Formula  Symmetry  System  Functional  Remark  Substitution energy [eV]
W3SnS4Se4  Pm, no. 6  As(S) defect (site 1 of 4), 1 in 8  LDA  doubtful: it includes the strain energy of another functional's geometry  1.92
A15 Nb3In  -  Re(In) defect, 1 in 8  mBEEF  doubtful: it includes the strain energy of another functional's geometry  -0.86
Co3ZnC  R-3m, no. 166  In(Zn) defect, 1 in 7  BEEF-vdW  doubtful: it includes the strain energy of another functional's geometry  0.19
ordered Sn0.5Ge0.5  P-4m2, no. 115  Si(Sn) defect (site 1 of 2), 1 in 16  LAK  doubtful: it includes the strain energy of another functional's geometry  0.24
FeCuGe4  Fmmm, no. 69  Mo(Fe) defect, 1 in 4  LDA  doubtful: it includes the strain energy of another functional's geometry  1.07
Sr4IrO6  R-3c, no. 167  Ni(Ir) defect, 1 in 4  PBEsol  -  0.32
cubic AlAs  -  Li(Al) defect, 1 in 16  PBEsol  -  1.99
In2NP  P3m1, no. 156  C(N) defect (site 1 of 3), 1 in 9  PET-OMat-S+D3(BJ) (machine-learned potential)  -  2.39
YZrSb  I4/mmm  Ga substituting for Sb, 1 in 10  PBEsol  -  1.26
ordered Hg0.4Zn0.6Se0.6Te0.4  Cm, no. 8  In(Zn) defect (site 1 of 3), 1 in 9  GAM  doubtful: it includes the strain energy of another functional's geometry  0.61
MgZn2O3  P3m1, no. 156  Ga(Zn) defect (site 4 of 4), 1 in 16  vdW-DF3-opt2  doubtful  -0.15
Pt2Al3  P-3m1, no. 164  Pb(Al) defect (11-fold site), 1 in 27  MACE-MPA-0 (machine-learned potential)  -  2.58
Sc6AlSn  P4/mmm, no. 123  Cd(Sn) defect, 1 in 4  PET-OMAD-S (machine-learned potential)  -  1.32
Cs2LiIrBr6  P-3m1, no. 164  Cl(Br) defect, 1 in 18  r2SCAN+D3(BJ)-ATM  -  -0.30
MnNiZn6  P4/mmm, no. 123  Cu(Ni) defect, 1 in 4  r2SCAN+rVV10  doubtful: it includes the strain energy of another functional's geometry  0.51
Cd2HgTe3  Cc, no. 9  Pb(Hg) defect, 1 in 6  SevenNet-l3i5+D3(BJ) (machine-learned potential)  -  0.11
AgInS2  Pmn21  As substituting for S (next to 1 Ag and 3 In), 1 in 16  r2SCAN  -  0.72
Sc3As2Te  P63/mmc, no. 194  Br(Te) defect, 1 in 8  HSE06  -  0.62
RhCu2Al3  P4/mmm, no. 123  Si(Al) defect (next to 6 Al, 4 Cu and 4 Rh), 1 in 12  r2SCAN-L  doubtful: it includes the strain energy of another functional's geometry  1.23
Ba2IrO4  I4/mmm, no. 139  Rb(Ba) defect, 1 in 10  HSE06  -  3.60
LiAgAl2S4  I-4, no. 82  Sb(S) defect, 1 in 16  r2SCAN+D3(BJ)-ATM  doubtful: it includes the strain energy of another functional's geometry  3.52
ordered CuGa0.5Al0.5Se2  I-42m, no. 121  Sn(Al) defect, 1 in 5  r2SCAN+D3(BJ)-ATM  -  2.22
Au5CuBi  P4/mmm, no. 123  Ag(Bi) defect, 1 in 4  HSE06  doubtful  0.09
Cu3N  Pm-3m  Ge substituting for N, 1 in 8  PBEsol  doubtful: two programs disagree under PBEsol  0.93